Li3GdI2Br4 [C2, no. 5]
functional: hybrid DFT (HSE06)
computed band gap: 4.02 eV

K2P2S6 [Immm, no. 71]
functional: r²SCAN+rVV10
computed band gap: 1.89 eV

Ag2MgSnS4 [I-4, no. 82]
functional: hybrid DFT (HSE06)
computed band gap: 1.93 eV

Li2BeTiO4 [I-4, no. 82]
functional: hybrid DFT (HSE06)
computed band gap: 6.80 eV

Ba2YUO6 [I4/m, no. 87]
functional: hybrid DFT (HSE06)
computed band gap: 3.92 eV

PdGaO2 [P63/mmc]
functional: DFT (r2SCAN)
computed band gap: 0.00 eV

NiPt5 [P-62m, no. 189]
functional: hybrid DFT (HSE06)
computed band gap: 0.00 eV

SrV2O6 (strontium metavanadate) [C2/c, no. 15]
functional: hybrid DFT (HSE06)
computed band gap: 4.79 eV

Hf4ZnP [I422]
functional: DFT (r2SCAN)
computed band gap: 0.00 eV

NaGeWO5 [C2/c, no. 15]
functional: hybrid DFT (HSE06)
computed band gap: 0.96 eV

Rb2CaMgBr6 [Fm-3m]
functional: hybrid DFT (HSE06)
computed band gap: 5.28 eV

MoPt2Cu [P4/mmm, no. 123]
functional: DFT (r2SCAN)
computed band gap: 0.00 eV

SrSn3S4 [Pm]
functional: hybrid DFT (HSE06)
computed band gap: 1.08 eV

SbAs3 [Pmmn, no. 59]
functional: hybrid DFT (HSE06)
computed band gap: 0.00 eV

Rh4IrCu [C2/m, no. 12]
functional: hybrid DFT (HSE06)
computed band gap: 0.00 eV

Sc2CSe [R-3m]
functional: hybrid DFT (HSE06)
computed band gap: 0.00 eV

KH2PO4 (potassium dihydrogen phosphate) [P2_1, no. 4]
functional: hybrid DFT (HSE06)
computed band gap: 7.28 eV
expt.: KH2PO4 (I-42d): band gap = 7.0 eV (298 K)

ScZrPtZn [Pmmm, no. 47]
functional: DFT (r2SCAN)
computed band gap: 0.00 eV

SrGa4Sn4 [P4_2/nmc, no. 137]
functional: DFT (r2SCAN)
computed band gap: 0.00 eV

C10H13ClN2O4 [P2_1, no. 4]
functional: r²SCAN+rVV10
computed band gap: 2.65 eV

ZrV3C [Pnma, no. 62]
functional: DFT (r2SCAN)
computed band gap: 0.00 eV

Fe2Si3 [P-4c2, no. 116]
functional: hybrid DFT (HSE06)
computed band gap: 0.69 eV

YbPdPb [P-62m]
functional: hybrid DFT (HSE06)
computed band gap: 0.00 eV

TiIrPtZn [F-43m, no. 216]
functional: DFT (r2SCAN)
computed band gap: 0.00 eV